Relaxed structures from a DFT study of interstitial Ag in Zn4SeS3 (P-43m)

They can include metastable forms and reference structures, such as a clean host or a free molecule. Learned potentials proposed many of the starting structures, and made any amorphous part.

A periodic cell (AgS18Se6Zn24, charge -1), relaxed in r2SCAN:
49
Lattice="-5.4591 -5.4591 5.4591 -5.4591 5.4591 5.4591 -5.4591 0 -10.9182" pbc="T T T"
Zn -6.823 -1.324 -9.515
S -8.165 0.026 -8.167
Zn -6.864 1.446 -6.863
Zn -9.405 -1.408 -6.795
Se -5.513 -0.024 -5.489
S -8.218 2.763 -5.499
S -8.141 -2.756 -5.403
Zn -9.567 -4.068 -4.091
Zn -4.118 1.318 -4.055
Zn -9.523 1.428 -4.088
Zn -6.88 -1.377 -4.028
Zn -12.256 -1.337 -4.007
S -2.702 -0.143 -2.818
S -8.238 0.011 -2.751
S -5.599 2.731 -2.837
S -10.908 -2.723 -2.729
S -5.508 -2.711 -2.733
S -13.595 0.022 -2.697
S -10.91 2.756 -2.749
Zn -6.924 1.438 -1.471
Zn -4.015 -1.467 -1.448
Zn -9.514 -1.408 -1.405
Zn -12.278 1.422 -1.389
Zn -9.518 4.095 -1.432
Se -5.261 0.207 -0.265
S -8.237 -2.847 -0.164
S -8.188 2.769 -0.067
Se -10.871 0.029 -0.005
Zn -12.352 -1.353 1.325
Zn -6.778 4.039 1.313
Zn -4.011 1.449 1.414
Zn -9.523 1.528 1.37
Ag -6.052 -0.612 1.961
Zn -7.864 -2.373 2.122
S -13.676 0 2.668
S -5.41 2.776 2.732
S -5.209 -2.824 2.812
S -8.241 0.301 2.804
Zn -7.045 -3.918 3.946
Zn -9.379 -1.565 3.921
Zn -12.289 1.326 4.02
Zn -6.839 1.563 4.111
Se -5.532 -5.384 5.387
Se -10.823 -0.063 5.361
Se -5.438 0.025 5.429
S -8.172 2.799 5.526
S -8.131 -2.661 5.621
Zn -9.458 1.341 6.809
Zn -9.532 -1.323 9.522

A periodic cell (AgS18Se6Zn24, charge -1), relaxed in r2SCAN with forces of up to 0.18 eV/Å left:
49
Lattice="-5.4591 -5.4591 5.4591 -5.4591 5.4591 5.4591 -5.4591 0 -10.9182" pbc="T T T"
Zn -7.382 2.387 -7.374
Ag -6.939 -0.144 -7.102
S -8.214 -2.799 -5.468
Se -5.309 -0.137 -5.307
S -8.249 2.869 -5.27
Zn -9.543 -4.119 -4.054
Zn -9.51 1.324 -4.098
Zn -6.861 -1.495 -4.04
S -10.722 -2.597 -2.773
S -2.808 -0.077 -2.766
S -8.134 -0.004 -2.778
S -10.922 2.649 -2.761
S -5.469 2.724 -2.742
Zn -6.877 -4.097 -1.36
Zn -4.164 -1.426 -1.389
Zn -9.418 -1.338 -1.384
Zn -6.795 1.313 -1.407
Zn -12.342 1.365 -1.424
Zn -9.497 3.97 -1.407
S -8.172 -2.73 -0.005
Se -10.925 -0.015 -0.018
Se -5.409 0.043 0.01
Se -0.057 -0.029 0.012
S -8.18 2.639 -0.048
Zn -6.785 -1.395 1.322
Zn -9.485 -3.991 1.422
Zn -9.519 1.37 1.379
Zn -6.927 4.008 1.362
Zn -12.299 -1.341 1.477
Zn -3.519 1.81 1.923
S -3.178 -0.554 2.269
S -8.204 -0.075 2.646
S -5.606 -2.899 2.692
S -10.947 2.629 2.734
S -5.566 2.734 2.709
S -13.679 -0.002 2.778
Zn -6.863 1.295 3.945
Zn -6.967 -4.182 4.042
Zn -4.215 -1.609 4.039
Zn -9.527 -1.414 4.015
Zn -4.111 4.033 4.017
S -8.186 -2.722 5.341
S -8.239 2.562 5.292
Se -10.946 -0.07 5.446
Se -5.448 -0.035 5.392
Zn -6.879 3.834 6.678
Zn -6.887 -1.435 6.811
Zn -9.559 1.387 6.817
S -8.215 0.024 8.154

A periodic cell (AgS36Se12Zn48, charge +1), relaxed in r2SCAN:
97
Lattice="5.4591 10.9182 5.4591 5.4591 5.4591 -10.9182 -5.4591 10.9182 -5.4591" pbc="T T T"
Zn 1.28 17.904 -14.862
S 2.729 10.918 -13.643
S -0.004 13.652 -13.643
S 2.732 16.39 -13.606
Zn 4.048 12.281 -12.288
Zn 1.384 14.962 -12.303
Zn 4.083 17.802 -12.287
Zn 4.017 23.209 -12.296
Se 0.003 10.928 -10.921
Se 5.466 10.907 -10.901
S 2.751 13.662 -10.925
Se 0.01 16.401 -10.927
S 2.736 19.119 -10.904
Se 5.459 21.849 -10.911
Zn 1.434 12.316 -9.551
Zn -1.412 15.007 -9.564
Zn 4.023 9.54 -9.53
Zn 6.86 12.32 -9.509
Zn 4.071 14.993 -9.511
Zn 1.409 17.786 -9.508
Zn 4.063 20.456 -9.506
Zn 6.852 23.23 -9.497
S 0.064 13.719 -8.26
S 2.724 5.46 -8.182
S 0.004 8.194 -8.196
S 2.727 10.939 -8.181
S 8.168 10.908 -8.18
S 5.461 13.651 -8.19
S 2.751 16.4 -8.189
S 8.182 16.378 -8.191
S 5.462 19.117 -8.192
S 2.728 21.843 -8.18
S 5.39 8.256 -8.119
Zn -1.273 12.437 -6.974
Zn 1.413 9.505 -6.883
Zn 1.441 15.007 -6.858
Zn 6.847 14.981 -6.862
Zn 4.079 17.792 -6.854
Zn 1.391 20.437 -6.869
Zn 6.848 20.438 -6.864
Zn 4.052 23.238 -6.856
Zn 4.018 6.849 -6.831
Zn 6.861 9.542 -6.808
Zn 4.069 12.335 -6.849
Se 0 5.463 -5.46
Ag -2.73 10.913 -5.463
S -2.727 13.691 -5.459
S 2.739 13.665 -5.455
S 8.176 13.652 -5.458
Se -0.006 16.366 -5.482
Se 5.467 16.387 -5.456
Se 10.867 16.383 -5.458
S 2.726 19.11 -5.468
S 8.184 19.113 -5.464
S 2.72 8.206 -5.443
Se 0.058 10.935 -5.446
Se 5.456 10.944 -5.438
Zn 1.424 6.837 -4.07
Zn 4.07 14.994 -4.057
Zn 1.41 17.747 -4.103
Zn 6.869 17.778 -4.058
Zn 4.071 20.421 -4.085
Zn 4.063 9.538 -4.049
Zn 6.863 12.327 -4.04
Zn 1.435 12.362 -4.02
Zn -1.385 15.004 -4.037
Zn 9.491 14.955 -4.038
Zn -1.268 9.422 -3.927
S -0.072 19.036 -2.797
S 2.729 21.845 -2.77
S 2.738 5.45 -2.734
S 0.067 8.126 -2.655
S 5.456 8.193 -2.734
S 2.737 10.93 -2.715
S 0.004 13.666 -2.717
S 5.454 13.657 -2.727
S 2.729 16.387 -2.738
Zn 1.269 20.321 -1.522
Zn 1.379 4.072 -1.421
Zn 4.063 6.86 -1.416
Zn 1.433 9.537 -1.366
Zn 4.065 12.338 -1.39
Zn 1.407 15.001 -1.392
Zn 6.846 14.978 -1.405
Zn 4.077 17.765 -1.425
S 2.733 8.174 -0.001
Se 0.01 10.925 0.009
Se 5.454 10.918 -0.007
S 2.725 13.659 0
S 8.183 13.656 -0.007
S 2.736 19.081 0.001
Zn 4.03 9.534 1.372
Zn 1.405 12.329 1.406
Zn 6.836 12.338 1.373
Zn 4.048 14.985 1.389
S 5.45 13.655 2.721
Zn 4.032 12.341 4.03

A periodic cell (AgS36Se12Zn48, charge -1), relaxed in r2SCAN:
97
Lattice="5.4591 10.9182 5.4591 5.4591 5.4591 -10.9182 -5.4591 10.9182 -5.4591" pbc="T T T"
S 0.054 13.602 -13.626
S 2.727 16.372 -13.629
Zn 4.037 12.298 -12.281
Zn 1.346 15.039 -12.288
Zn 4.031 17.782 -12.299
Se -0.104 16.479 -10.989
Se 0.022 10.902 -10.911
Se 5.37 10.861 -10.86
S -2.711 13.622 -10.9
S 2.693 13.676 -10.936
Se 5.445 16.381 -10.912
S 2.741 19.123 -10.878
Se 5.451 21.861 -10.909
Zn -1.41 15.037 -9.552
Zn 1.345 17.769 -9.56
Zn 1.381 12.367 -9.515
Zn 4.031 14.973 -9.527
Zn 6.852 17.771 -9.511
Zn 4.061 20.462 -9.505
Zn 3.957 9.386 -9.318
Zn 2.098 7.869 -8.54
S 5.661 8.227 -8.17
S 5.443 13.616 -8.246
S -0.039 13.686 -8.208
S 2.666 16.372 -8.237
S 5.435 19.102 -8.205
S 2.732 21.856 -8.174
S -0.162 8.286 -8.076
S 2.693 11.055 -8.131
Zn 3.929 7.093 -7.013
Zn -1.417 12.338 -6.886
Zn 6.791 14.938 -6.909
Zn 1.379 14.975 -6.865
Zn 3.993 17.789 -6.921
Zn 1.389 20.445 -6.866
Zn 6.841 20.456 -6.931
Zn 1.383 9.624 -6.754
Zn 6.941 9.576 -6.825
Zn 4.053 12.38 -6.829
Zn 4.085 23.233 -6.837
S 8.31 19.197 -5.72
Se 5.249 16.255 -5.592
Se 0.018 5.466 -5.469
Se -5.454 10.924 -5.457
S 8.183 13.635 -5.497
S -2.734 13.668 -5.49
Se -0.006 16.391 -5.458
S 2.712 19.115 -5.476
Se 5.458 10.938 -5.449
Se -0.075 10.972 -5.397
S 2.67 13.645 -5.428
S 2.689 8.266 -5.312
Ag 7.534 16.98 -4.869
Zn -4.007 12.317 -4.071
Zn 6.863 12.331 -4.056
Zn 9.588 14.862 -4.067
Zn -1.418 14.98 -4.074
Zn 1.41 17.778 -4.058
Zn 4.036 20.442 -4.076
Zn 1.378 6.873 -4.015
Zn -1.429 9.497 -4.033
Zn 4.061 9.566 -3.997
Zn 1.355 12.337 -4.022
Zn 4.013 14.945 -4.023
S -2.711 5.473 -2.758
S 2.701 5.458 -2.71
S -0.039 8.182 -2.694
S 5.46 8.2 -2.721
S 2.697 10.953 -2.693
S 5.429 13.625 -2.721
S -0.039 13.669 -2.702
S 2.702 16.368 -2.707
S 0.02 19.128 -2.737
S 2.718 21.85 -2.736
S 8.295 16.127 -2.648
Zn 1.34 4.082 -1.38
Zn 4.047 6.859 -1.418
Zn 1.377 9.515 -1.4
Zn 4.033 12.325 -1.371
Zn 6.843 14.907 -1.38
Zn 1.37 14.981 -1.383
Zn -1.38 17.796 -1.424
Zn 4.019 17.76 -1.373
Zn 1.414 20.458 -1.396
S 2.715 8.178 -0.017
Se 5.449 10.918 0.001
S 2.712 13.663 0.018
S 2.705 19.113 0.015
Zn 1.37 6.819 1.345
Zn 4.05 9.496 1.379
Zn 6.882 12.305 1.381
Zn 4.072 14.993 1.385
Zn 1.426 17.772 1.406
S 2.754 5.501 2.709
S 2.723 10.884 2.705
S 5.507 13.659 2.661
Zn 4.134 12.307 3.939

A periodic cell (AgS36Se12Zn48, atomic moments summing to 0.6 μB), relaxed in r2SCAN:
97
Lattice="5.4591 10.9182 5.4591 5.4591 5.4591 -10.9182 -5.4591 10.9182 -5.4591" pbc="T T T"
S 0.044 13.597 -13.609
S 2.722 16.372 -13.643
Zn 4.044 12.314 -12.309
Zn 1.392 14.999 -12.301
Zn 4.038 17.774 -12.31
S 2.828 8.304 -11.061
Se 5.457 5.461 -10.914
Se 0.01 10.916 -10.905
Se 5.441 10.908 -10.917
S 2.714 13.652 -10.925
Se -0.025 16.397 -10.925
Se 5.445 16.378 -10.918
S 2.718 19.107 -10.913
Se 5.441 21.84 -10.918
Zn 1.398 12.34 -9.508
Zn -1.409 14.984 -9.53
Zn 4.034 14.981 -9.531
Zn 1.373 17.775 -9.529
Zn 6.847 17.773 -9.519
Zn 4.041 20.436 -9.529
Zn 4.062 9.528 -9.443
Zn 2.012 7.662 -8.721
S 5.424 13.594 -8.252
S 5.524 8.206 -8.179
S 2.719 10.972 -8.158
S -0.019 13.655 -8.195
S 2.691 16.371 -8.215
S 5.442 19.108 -8.203
S 2.728 21.835 -8.184
S 2.834 5.315 -8.066
S -0.125 8.261 -8.103
Zn 4.06 6.943 -6.853
Zn -1.414 12.321 -6.875
Zn 6.751 14.913 -6.919
Zn 1.383 14.975 -6.866
Zn 4.025 17.782 -6.895
Zn 1.385 20.436 -6.866
Zn 6.826 20.473 -6.917
Zn 6.88 9.548 -6.846
Zn 1.394 9.563 -6.8
Zn 4.048 12.348 -6.825
Zn 4.059 23.212 -6.843
Se 0.004 5.469 -5.454
Se 5.459 10.934 -5.452
S -2.738 13.646 -5.469
S 8.181 13.634 -5.481
Se 5.313 16.302 -5.53
Se 0.001 16.38 -5.458
S 2.712 19.108 -5.472
S 2.741 24.543 -5.452
S 2.725 8.22 -5.392
Se -0.034 10.947 -5.429
S 2.682 13.639 -5.443
Ag 7.767 16.766 -5.052
Zn -1.419 9.51 -4.061
Zn -4.04 12.319 -4.054
Zn -1.411 14.977 -4.076
Zn 1.407 17.772 -4.055
Zn 4.028 20.447 -4.082
Zn 1.399 6.866 -4.033
Zn 4.065 9.552 -4.031
Zn 1.368 12.33 -4.03
Zn 6.865 12.318 -4.049
Zn 4.024 14.945 -4.039
Zn 9.599 14.859 -4.04
S 0.045 2.754 -2.782
S 2.73 5.461 -2.727
S -0.021 8.186 -2.722
S 5.455 8.194 -2.729
S 2.711 10.931 -2.717
S 5.443 13.629 -2.723
S -0.034 13.659 -2.717
S 2.706 16.361 -2.716
S -0.004 19.108 -2.742
S 2.711 21.837 -2.729
Zn 1.4 4.073 -1.395
Zn 4.067 6.856 -1.408
Zn 1.378 9.519 -1.407
Zn 4.035 12.313 -1.388
Zn 6.823 14.925 -1.365
Zn 1.371 14.973 -1.395
Zn -1.398 17.771 -1.426
Zn 4.016 17.751 -1.374
Zn 1.387 20.429 -1.415
S 2.725 8.189 -0.025
Se 5.448 10.915 -0.004
S 2.712 13.651 0.004
S 2.702 19.113 0.007
Zn 1.407 6.839 1.356
Zn 4.05 9.503 1.379
Zn 6.873 12.299 1.381
Zn 4.053 14.98 1.378
Zn 1.408 17.762 1.39
S 2.73 5.467 2.714
S 2.715 10.895 2.716
S 2.741 16.388 2.703
Zn 4.138 12.33 3.945

A periodic cell (AgS18Se6Zn24, charge +1), relaxed in r2SCAN:
49
Lattice="-5.4591 -5.4591 5.4591 -5.4591 5.4591 5.4591 -5.4591 0 -10.9182" pbc="T T T"
S -8.194 0.004 -8.176
Zn -6.87 1.415 -6.869
S -8.221 -2.735 -5.459
Se -5.479 -0.011 -5.471
S -8.216 2.727 -5.49
Zn -9.561 -4.055 -4.076
Zn -12.312 -1.387 -4.064
Zn -6.872 -1.433 -4.085
Zn -9.56 1.428 -4.09
Zn -4.291 1.063 -3.734
S -8.191 0.033 -2.809
S -10.933 -2.728 -2.737
S -2.688 -0.067 -2.652
S -10.936 2.742 -2.739
S -5.621 2.688 -2.521
Zn -9.478 -1.378 -1.554
Zn -12.434 1.471 -1.501
Zn -4.068 -1.461 -1.351
Zn -9.533 4.038 -1.394
Zn -7.022 1.255 -1.253
S -7.961 -2.669 -0.209
Se -10.986 0.088 -0.085
Se -5.416 0.013 0.015
S -8.227 2.735 0.03
Ag -9.791 -1.918 1.096
Zn -12.464 -1.362 1.369
Zn -6.768 -1.412 1.393
Zn -1.423 -1.387 1.401
Zn -9.546 1.409 1.399
Zn -4.046 1.419 1.421
Zn -6.85 4.035 1.394
S -13.703 -0.001 2.725
S -8.203 -0.033 2.719
S -10.911 2.731 2.709
S -5.473 2.717 2.729
S -5.451 -2.739 2.754
Zn -12.239 1.284 3.957
Zn -4.092 4.066 4.043
Zn -6.839 -4.044 4.093
Zn -4.071 -1.38 4.069
Zn -6.867 1.396 4.059
Zn -9.509 -1.41 4.15
S -8.169 -2.737 5.481
Se -10.921 -0.008 5.483
Se -5.476 0.005 5.452
S -8.186 2.701 5.477
Se -5.47 5.441 5.462
Zn -9.534 1.405 6.865
S -8.219 -0.018 8.165

A periodic cell (AgS36Se12Zn48, charge -1), relaxed in r2SCAN:
97
Lattice="5.4591 10.9182 5.4591 5.4591 5.4591 -10.9182 -5.4591 10.9182 -5.4591" pbc="T T T"
Zn 1.393 17.746 -14.976
S 2.677 16.335 -13.614
Zn 4.021 12.297 -12.296
Zn 1.36 14.923 -12.302
Zn 3.986 17.732 -12.276
S 2.786 8.222 -10.944
S -2.687 13.601 -10.865
S 2.705 13.625 -10.89
Se -0.02 16.348 -10.911
Se 5.447 16.352 -10.902
S 2.689 19.086 -10.896
Zn 4.082 20.433 -9.581
Zn 6.793 23.17 -9.552
Zn 4.102 9.517 -9.526
Zn 1.387 12.279 -9.497
Zn -1.397 14.945 -9.489
Zn 4.046 14.96 -9.506
Zn 1.381 17.743 -9.51
Zn 6.824 17.729 -9.429
S 2.752 5.471 -8.192
S 0.021 8.188 -8.203
S 5.472 8.177 -8.185
S 2.744 10.875 -8.204
S 8.171 10.901 -8.18
S -0.021 13.611 -8.181
S 5.457 13.618 -8.194
S 2.707 16.361 -8.186
S -0.005 19.064 -8.178
S 5.421 19.123 -8.203
S 2.768 21.783 -8.205
S 8.161 21.847 -8.177
S 5.427 24.527 -8.194
Zn 4.075 6.854 -6.858
Zn 1.414 9.502 -6.864
Zn -1.433 12.286 -6.869
Zn 4.076 12.271 -6.874
Zn 6.899 14.919 -6.891
Zn 1.376 14.962 -6.867
Zn 4.003 17.815 -6.891
Zn 6.846 20.414 -6.873
Zn 1.358 20.465 -6.882
Zn 4.052 23.19 -6.855
Zn 6.848 9.511 -6.841
Se 5.606 16.521 -5.679
S 2.636 13.523 -5.603
S 2.723 8.156 -5.465
Se -0.067 10.836 -5.483
S -2.75 13.622 -5.469
S 8.217 13.61 -5.485
Se 10.905 16.362 -5.453
S 2.695 19.131 -5.489
S -2.783 8.207 -5.402
Se 5.454 10.894 -5.43
Se -0.001 16.355 -5.433
Se 5.458 21.806 -5.449
Zn 1.389 6.834 -4.051
Zn 6.935 12.277 -4.076
Zn -1.436 14.954 -4.056
Zn 9.498 14.952 -4.064
Zn 1.378 17.84 -4.072
Zn 6.914 17.811 -4.112
Zn 4.039 20.408 -4.066
Zn -1.446 9.493 -4.014
Zn 4.052 9.46 -4.046
Zn 1.297 12.213 -4.044
Ag 4.846 15.747 -3.435
Zn 3.045 13.97 -3.326
S -0.042 19.141 -2.751
S 2.696 21.809 -2.751
S 2.725 5.437 -2.725
S -0.043 8.142 -2.722
S 2.659 10.763 -2.74
S -0.153 13.566 -2.728
S 5.709 13.55 -2.629
S 2.647 16.616 -2.623
Zn 3.853 12.446 -1.498
Zn 1.525 14.77 -1.491
Zn 1.39 4.034 -1.408
Zn 4.059 6.818 -1.388
Zn 1.357 9.438 -1.379
Zn -1.366 17.741 -1.422
Zn 1.378 20.418 -1.405
Zn 6.965 14.967 -1.323
Zn 4.063 17.873 -1.32
Se 5.375 10.966 -0.102
Se 0.039 16.29 -0.095
Se 0.018 5.462 -0.007
S 2.728 8.149 0.003
Se 5.454 16.361 0.011
S 2.7 13.619 0.199
Zn 4.069 9.539 1.33
Zn 1.411 6.849 1.413
Zn 6.8 12.261 1.353
Zn 4.056 14.979 1.459
S 2.759 10.873 2.714
S 5.476 13.623 2.729
Zn 4.058 12.292 4.041

A periodic cell (AgS18Se6Zn24, charge -1), relaxed in r2SCAN with forces of up to 0.22 eV/Å left:
49
Lattice="-5.4591 -5.4591 5.4591 -5.4591 5.4591 5.4591 -5.4591 0 -10.9182" pbc="T T T"
Ag -5.924 -0.59 -8.657
Zn -9.492 3.997 -6.874
Zn -6.838 1.566 -6.826
Se -5.423 0.015 -5.508
S -8.155 2.785 -5.397
S -8.165 -2.699 -5.331
Zn -9.496 -4.058 -4.082
Zn -6.792 -1.384 -4.058
Zn -9.43 1.319 -4.128
S -2.755 0.009 -2.778
S -10.86 -2.69 -2.743
S -8.105 -0.018 -2.729
S -10.592 2.57 -2.61
Zn -12.586 1.642 -1.664
Zn -4.061 -1.406 -1.468
Zn -6.838 -4.026 -1.431
Zn -9.533 -1.312 -1.398
Zn -6.811 1.395 -1.411
Zn -9.34 4.014 -1.318
S -8.196 -2.708 -0.067
Se -11.016 0.076 -0.11
Se -5.405 -0.001 -0.017
S -8.098 2.671 0.07
Zn -6.868 -1.399 1.328
Zn -9.565 1.339 1.326
Zn -4.068 1.522 1.347
Zn -9.499 -4.029 1.352
Zn -12.249 -1.329 1.388
Zn -6.843 4.07 1.428
Zn -2.405 -2.258 2.006
S -8.195 -0.024 2.648
S -5.568 -2.764 2.651
S -10.9 -2.725 2.698
S -13.612 0.01 2.742
S -10.893 2.712 2.685
S -5.491 2.733 2.73
S -2.807 0.28 2.796
Zn -3.932 -1.56 3.929
Zn -6.901 -4.061 4.019
Zn -9.506 -1.382 4.003
Zn -6.822 1.311 4.005
S -8.262 2.608 5.25
S -8.183 -2.698 5.385
Se -5.383 -0.069 5.374
Se -10.952 -0.035 5.408
Zn -6.8 -1.42 6.792
Zn -9.56 1.313 6.845
S -8.202 -0.153 8.109
Se -10.834 0.078 10.754

A periodic cell (AgS36Se12Zn48, charge -1), relaxed in r2SCAN:
97
Lattice="5.4591 10.9182 5.4591 5.4591 5.4591 -10.9182 -5.4591 10.9182 -5.4591" pbc="T T T"
Zn 3.505 18.813 -12.855
Zn 1.275 14.824 -12.322
Se -0.008 10.923 -10.906
S 2.729 13.623 -10.91
Se 0.01 16.369 -10.943
S 2.689 19.232 -10.707
Zn 4.028 9.513 -9.538
Zn 1.401 12.311 -9.503
Zn 4.077 14.938 -9.479
Zn -1.395 14.984 -9.529
Zn 1.398 17.75 -9.502
Zn 4.08 20.512 -9.428
S 0.029 8.203 -8.216
S 5.338 8.223 -8.167
S 2.718 10.919 -8.191
S 0.001 13.646 -8.203
S 5.455 13.6 -8.162
S 2.733 16.35 -8.187
S 5.473 19.135 -8.158
S 5.336 24.465 -8.214
S 2.68 21.851 -8.138
Zn 4.028 6.843 -6.873
Zn 1.401 9.533 -6.855
Zn 6.835 9.496 -6.881
Zn -1.411 12.303 -6.894
Zn 1.389 14.959 -6.857
Zn 6.854 14.967 -6.883
Zn 4.063 17.762 -6.876
Zn 1.366 20.411 -6.858
Zn 4.062 12.275 -6.85
Zn 6.871 20.463 -6.844
Zn 3.996 23.213 -6.818
S -2.705 13.681 -5.582
Se 0.013 5.464 -5.474
S 2.722 8.187 -5.462
Se -0.016 10.916 -5.454
S 2.736 13.621 -5.486
S 8.177 13.65 -5.467
Se 0.015 16.372 -5.461
Se 5.471 16.375 -5.474
S 2.73 19.098 -5.481
S 8.188 19.104 -5.488
S 2.704 2.74 -5.44
Se 5.461 10.917 -5.442
Se -5.393 11.003 -5.401
Zn -1.397 9.359 -4.21
Zn 1.419 6.847 -4.068
Zn 4.067 9.5 -4.071
Zn 1.42 12.299 -4.058
Zn 6.863 12.323 -4.058
Zn -1.423 14.951 -4.079
Zn 4.069 14.95 -4.102
Zn 9.56 15.013 -4.138
Zn 1.402 17.779 -4.067
Zn 6.885 17.778 -4.074
Zn 4.042 20.426 -4.071
Zn -3.562 12.755 -3.565
S -3.137 10.433 -3.149
S 0.204 13.767 -2.763
S 2.784 16.39 -2.79
S -0.007 19.105 -2.751
S 2.731 5.456 -2.748
S 0.013 8.161 -2.74
S 5.436 8.16 -2.725
S 2.733 10.891 -2.729
S 5.443 13.64 -2.735
S 8.183 16.352 -2.749
S 2.714 21.81 -2.739
Ag -1.477 10.864 -1.565
Zn 4.106 17.754 -1.477
Zn 1.384 4.053 -1.434
Zn -1.4 6.839 -1.407
Zn 4.07 6.814 -1.402
Zn 1.442 9.475 -1.385
Zn 4.05 12.302 -1.405
Zn 6.85 14.969 -1.421
Zn 1.493 15.052 -1.388
Zn -1.413 17.796 -1.419
Zn 1.319 20.468 -1.371
S 2.705 19.002 -0.137
Se -0.002 5.45 -0.006
S 2.758 8.137 -0.006
Se 5.449 10.913 0.006
S 2.768 13.677 0.005
Se -0.014 16.373 -0.019
Se 0.187 10.826 0.185
Zn 1.396 6.859 1.396
Zn 4.039 9.506 1.389
Zn 6.849 12.315 1.42
Zn 4.08 15.002 1.408
Zn 1.369 17.787 1.365
Zn 1.47 12.421 1.46
S 2.723 5.501 2.723
S 2.737 10.915 2.732
S 5.434 13.642 2.724
S 2.716 16.396 2.711
Zn 4.099 12.252 4.096

A periodic cell (AgS18Se6Zn24, charge +1), relaxed in HSE06:
49
Lattice="-5.4591 -5.4591 5.4591 -5.4591 5.4591 5.4591 -5.4591 0 -10.9182" pbc="T T T"
Zn -6.872 1.371 -6.853
S -8.186 -2.695 -5.46
Se -5.457 0.006 -5.462
S -8.185 2.714 -5.458
Zn -9.506 1.369 -4.072
Zn -6.838 -1.381 -4.044
Zn -9.641 -3.923 -3.949
S -10.847 2.807 -2.803
S -10.982 -2.653 -2.657
S -5.456 -2.721 -2.73
S -8.188 -0.001 -2.727
S -2.714 -0.009 -2.728
S -5.388 2.649 -2.656
Zn -12.195 1.535 -1.522
Zn -6.829 -4.032 -1.382
Zn -9.486 -1.387 -1.377
Zn -4.056 -1.394 -1.406
Zn -6.868 1.365 -1.362
Zn -9.5 4.084 -1.378
S -8.185 -2.73 0.005
Ag -13.644 -0.013 -0.007
Se -10.889 0.023 0.013
Se -5.455 -0.027 0.002
S -8.198 2.725 -0.011
Zn -9.484 -4.088 1.386
Zn -6.863 -1.393 1.403
Zn -1.429 -1.388 1.376
Zn -9.501 1.429 1.433
Zn -4.046 1.369 1.363
Zn -6.881 4.075 1.365
Zn -12.175 -1.507 1.541
S -5.461 -2.717 2.725
S -13.633 0.026 2.747
S -8.2 -0.01 2.731
S -2.73 -0.005 2.722
S -5.532 2.651 2.65
Zn -4.203 3.933 3.933
Zn -6.871 -4.028 4.025
Zn -4.078 -1.383 4.044
Zn -9.497 -1.386 4.091
Zn -6.892 1.372 4.073
Se -5.486 -5.441 5.441
S -8.178 -2.732 5.465
Se -10.915 0.003 5.459
Se -5.464 -0.001 5.458
S -8.194 2.732 5.452
Zn -6.877 -1.379 6.838
Zn -9.544 1.428 6.843
S -8.203 0.02 8.169

A periodic cell (AgS18Se6Zn24, net moment 1 μB), relaxed in HSE06 with forces of up to 0.25 eV/Å left:
49
Lattice="-5.4591 -5.4591 5.4591 -5.4591 5.4591 5.4591 -5.4591 0 -10.9182" pbc="T T T"
S -8.082 -0.131 -8.112
Zn -6.843 1.48 -6.878
Zn -9.532 -1.437 -6.841
S -8.187 -2.748 -5.46
Se -5.473 0.019 -5.481
S -8.179 2.762 -5.434
Zn -9.486 -4.065 -4.051
Zn -6.856 -1.395 -4.096
Zn -9.485 1.375 -4.097
Zn -12.227 3.933 -4.057
Zn -12.287 -1.388 -4.007
S -8.175 -0.003 -2.772
S -2.742 -0.015 -2.757
S -10.844 -2.716 -2.736
S -13.641 0.057 -2.734
S -10.846 2.679 -2.725
Zn -4.163 -1.468 -1.504
Zn -6.855 1.415 -1.457
Zn -6.855 -4.062 -1.412
Zn -9.458 -1.395 -1.41
Zn -14.967 -1.348 -1.378
Zn -12.303 1.421 -1.401
Zn -9.52 4.085 -1.405
Se -5.555 -0.059 -0.099
S -8.181 2.737 -0.053
S -8.189 -2.764 -0.007
Se -10.902 -0.019 -0.045
Ag -3.135 0.39 0.368
Zn -9.491 1.382 1.321
Zn -6.876 4.074 1.338
Zn -9.528 -4.076 1.381
Zn -12.295 -1.377 1.396
Zn -6.866 -1.415 1.367
Zn -3.428 2.212 2.168
S -10.941 2.658 2.63
S -10.908 -2.726 2.695
S -5.409 -2.708 2.654
S -13.635 -0.009 2.728
S -8.187 0.001 2.675
S -5.566 2.816 2.778
Zn -6.77 -4.046 3.919
Zn -9.537 -1.37 3.991
Zn -6.865 1.359 4.033
S -8.071 -2.621 5.301
Se -10.902 0.004 5.435
Se -5.455 -0.001 5.446
S -8.184 2.733 5.396
Se -5.475 -5.428 5.474
Zn -9.48 1.413 6.806

A periodic cell (AgS18Se6Zn24, charge -1), relaxed in HSE06 with forces of up to 0.17 eV/Å left:
49
Lattice="-5.4591 -5.4591 5.4591 -5.4591 5.4591 5.4591 -5.4591 0 -10.9182" pbc="T T T"
Se -5.51 0.048 -10.856
S -8.098 -0.272 -8.125
Zn -6.961 1.591 -7.052
Se -5.539 0.059 -5.572
S -8.16 -2.754 -5.436
S -8.211 2.776 -5.379
Zn -6.826 -1.375 -4.114
Zn -9.506 1.333 -4.115
Zn -4.105 1.349 -4.133
Zn -12.266 3.894 -4.069
Zn -9.446 -4.085 -4.048
Zn -12.355 -1.525 -3.899
S -8.152 0.005 -2.779
S -2.769 -0.031 -2.804
S -10.697 -2.711 -2.715
S -13.641 0.115 -2.71
S -10.821 2.673 -2.742
Zn -4.108 -1.468 -1.499
Zn -6.853 1.432 -1.471
Zn -6.823 -4.062 -1.412
Zn -9.389 -1.382 -1.385
Zn -12.284 1.459 -1.406
Zn -9.537 4.102 -1.414
Zn -14.981 -1.289 -1.318
Se -5.602 -0.122 -0.156
Se -10.896 -0.022 -0.051
S -8.178 2.75 -0.068
S -8.163 -2.784 0.012
Ag -3.33 0.603 0.542
Zn -9.486 1.39 1.303
Zn -6.862 4.065 1.336
Zn -12.288 -1.391 1.398
Zn -6.856 -1.438 1.396
Zn -3.335 2.418 2.34
S -8.171 0.024 2.647
S -10.919 2.668 2.622
S -10.892 -2.734 2.676
S -5.423 -2.749 2.657
S -13.6 -0.018 2.741
S -5.592 2.834 2.804
Zn -6.802 -4.107 3.902
Zn -9.507 -1.378 3.946
Zn -6.826 1.329 4.04
Zn -4.095 -1.481 4.095
S -8.034 -2.629 5.169
Se -10.87 -0.016 5.419
S -8.182 2.695 5.368
Se -5.501 -0.078 5.489
Zn -9.472 1.419 6.804
